Simulation summary

B2H8Mg (P-3m1) / r2SCAN+rVV10 / calculated smallest direct gap 5.282 eV